DFT results

With r2SCAN+U, we obtain for NiLi2F5 [No. 71] a ρ of 3.17 g cm⁻³.
With DFT-r2SCAN, we obtain for InNi2La [No. 51] a ρ of 7.97 g cm⁻³, an E_hull (compound itself excluded from the hull) of 4 meV atom⁻¹, a cohesion energy of 4.33 eV/atom and a DOS at E_F of 0.51 per eV per atom.
Calculations on Rh2HfB2 [No. 9] with DFT-r2SCAN yield a ρ of 11.47 g cm⁻³, a cohesion energy of 6.74 eV/atom and a DOS at E_F of 0.02 per eV per atom.
With r2SCAN+U, we obtain for MnLaO4 [No. 141] a ρ of 4.78 g cm⁻³ and an E_hull (compound itself excluded from the hull) of 70 meV atom⁻¹.
Calculations on HgPbF4 [No. 70] with DFT-r2SCAN yield a ρ of 8.52 g cm⁻³ and a cohesion energy of 3.22 eV/atom.
Calculations on MnO [P-43m] with r2SCAN+U yield a ρ of 3.53 g cm⁻³ and an E_hull (compound itself excluded from the hull) of 466 meV atom⁻¹. In the lab, MnO (Fm-3m) shows a density of 5.45 g/cm³ (298 K).
Calculations on Be2RbF5 [No. 150] with DFT-r2SCAN yield a ρ of 2.87 g cm⁻³, an E_hull (compound itself excluded from the hull) of -7 meV atom⁻¹ and a cohesion energy of 5.02 eV/atom.
With r2SCAN+rVV10, we obtain for Cu3Cs6Cl10 [No. 1] a ρ of 4.07 g cm⁻³, an E_hull (compound itself excluded from the hull) of 32 meV atom⁻¹, a cohesion energy of 3.33 eV/atom and a DOS at E_F of 0.14 per eV per atom.
With r2SCAN+rVV10, we obtain for C2I [No. 13] a ρ of 4.31 g cm⁻³, a cohesion energy of 5.59 eV/atom and a DOS at E_F of 0.183 per eV per atom.
Calculations on ZnRu3Lu2 [No. 194] (without spin polarization) with DFT-r2SCAN yield a ρ of 11.67 g cm⁻³, a cohesion energy of 5.19 eV/atom and a DOS at E_F of 1.22 per eV per atom.
With DFT-r2SCAN, we obtain for MoCrCa2O6 [No. 14] a ρ of 4.80 g cm⁻³, a cohesion energy of 5.79 eV/atom and a DOS at E_F of 0.272 per eV per atom.
Calculations on Ag2RaSi2 [No. 139] with DFT-r2SCAN yield a ρ of 7.24 g cm⁻³, a cohesion energy of 3.46 eV/atom and a DOS at E_F of 0.407 per eV per atom.
With DFT-r2SCAN, we obtain for CuAlO2 (copper aluminum oxide) [No. 131] a ρ of 4.08 g cm⁻³, an E_hull (compound itself excluded from the hull) of 158 meV atom⁻¹ and a cohesion energy of 5.42 eV/atom. When CuAlO2 (delafossite, R-3m) is measured, the density is 5.06 g/cm³.
Calculations on NaB3O5 (sodium triborate) [No. 14] with r2SCAN+rVV10 yield a ρ of 2.57 g cm⁻³, an E_hull (compound itself excluded from the hull) of 36 meV atom⁻¹ and a cohesion energy of 6.36 eV/atom. As measured, (Na2O)0.25(B2O3)0.75 (alloy, amorphous) has a density of 2.266 g/cm³ (annealed glass, batch composition, Archimedes in kerosene).
Calculations on CuFeO(PO4) [C2/c] with r2SCAN+U yield a ρ of 4.43 g cm⁻³.
Calculations on double perovskite OsLa2LiO6 with DFT-r2SCAN yield a ρ of 7.61 g cm⁻³, an E_hull (compound itself excluded from the hull) of -46 meV atom⁻¹ and a cohesion energy of 6.18 eV/atom.